Relaxed structures from a DFT study of F on O's site next to Si on La's site in La2O3 (P-3m1); on the O site with 4 La at 2.37 to 2.45 Å

They can include metastable forms, forms that only their symmetry keeps from distorting, and reference structures, such as a clean host or a free molecule. Many lattices were held, and may come from another functional. Learned potentials proposed many of the starting structures, and made any amorphous part.

A supercell with the defect (1 F, 47 La, 71 O and 1 Si atoms), relaxed in r2SCAN:
120
Lattice="0 13.6321 0 11.8057 -6.816 0 0 -6.816 -12.254" pbc="T T T"
O 4.315 -7.024 -12.193
O 1.971 -2.928 -12.201
O 0.009 0 -12.238
O 7.917 0 -12.247
La 3.908 -4.529 -10.809
La 5.909 -1.158 -10.77
La 9.832 -1.16 -10.758
La 7.911 2.223 -10.755
La 2.04 5.768 -10.791
La 5.936 -7.969 -10.725
La 9.867 -7.947 -10.748
La 7.86 -4.577 -10.729
La 0.06 -4.486 -10.745
La 11.801 -4.509 -10.731
La 1.964 -1.065 -10.701
La 3.963 2.31 -10.734
O 7.939 -9.156 -10.138
O 9.842 -5.674 -10.089
O 5.889 -5.646 -10.064
O 3.947 -2.257 -10.075
O 7.885 -2.311 -10.143
O 5.909 1.125 -10.136
O 9.918 1.128 -10.115
O 1.98 1.255 -10.109
O 3.915 4.546 -10.066
O 0.053 4.596 -10.139
O 11.801 -9.076 -10.026
O 1.983 -5.607 -10.011
O 5.974 -1.172 -8.39
O 1.986 5.771 -8.374
O 5.948 -7.956 -8.268
O 9.792 -7.958 -8.333
O 3.949 -4.518 -8.287
O 7.859 -4.545 -8.272
O 9.829 -1.147 -8.324
O 7.911 2.236 -8.332
O 0.005 2.282 -8.267
O 3.954 2.272 -8.262
O -0.001 -4.527 -8.232
O 1.958 -1.044 -8.196
La 5.926 1.083 -7.661
La 7.882 4.5 -7.652
La 0.064 4.587 -7.669
La 3.906 4.588 -7.65
La 11.78 -9.051 -7.612
La 5.878 -5.679 -7.638
La 9.833 -5.699 -7.626
La 7.89 -2.276 -7.643
La 3.965 -2.226 -7.645
La 9.858 1.115 -7.645
La 1.99 1.215 -7.572
La 2 7.996 -7.624
O 1.986 3.692 -6.28
O 4.244 -0.099 -6.225
O 11.537 -6.911 -6.129
O 7.871 -6.826 -6.061
O 5.872 -3.353 -6.067
O 9.865 -3.443 -6.079
O 1.983 -3.319 -6.088
O 11.792 -0.08 -6.092
O 7.857 -0.025 -6.129
O 5.89 3.337 -6.094
O 9.788 3.409 -6.103
O 3.939 6.806 -6.142
O 2.016 1.171 -4.909
La 1.9 -1.115 -4.655
La 4.02 2.298 -4.721
La 9.772 -7.97 -4.621
La 11.772 -4.617 -4.648
La 3.913 -4.456 -4.595
La 7.849 -4.548 -4.612
La 9.889 -1.2 -4.585
La 5.91 -1.14 -4.622
La 7.862 2.233 -4.595
La 11.785 2.263 -4.628
La 1.96 5.683 -4.639
La 5.875 5.699 -4.602
O 9.838 1.091 -3.956
O 1.971 7.996 -4.001
O 5.86 7.972 -3.951
O 9.812 -5.667 -3.899
O 7.915 -2.29 -3.944
O 3.822 -2.158 -3.864
O 5.873 1.14 -3.89
O 0.035 4.392 -3.873
O 3.921 4.513 -3.934
O 7.791 4.497 -3.937
O 11.799 4.526 -3.94
O 7.83 -4.544 -2.151
O 5.952 -1.175 -2.203
O 11.79 2.241 -2.199
F 3.926 2.276 -2.225
O 9.754 5.629 -2.197
O 1.946 5.746 -2.239
O 3.917 9.162 -2.173
O 9.899 -1.183 -2.135
O 1.689 -0.632 -2.116
O 0.286 1.801 -2.105
O 7.875 2.228 -2.132
O 5.869 5.706 -2.14
La 9.759 -5.736 -1.516
La 7.891 -2.284 -1.512
La 3.918 -2.163 -1.466
La 5.915 1.055 -1.462
La 9.853 1.088 -1.504
La 0.096 4.467 -1.472
La 7.811 4.505 -1.517
La 11.731 4.497 -1.529
La 3.859 4.617 -1.477
La 1.968 7.985 -1.528
La 5.844 7.992 -1.506
Si 1.215 0.712 -1.145
O 11.678 6.741 -0.209
O 9.987 -3.494 -0.077
O 3.901 6.829 -0.065
O 1.962 10.378 -0.129
O 7.867 -0.003 -0.012
O 5.804 3.364 -0.044
O 9.891 3.409 -0.017
O 5.851 10.241 -0.014
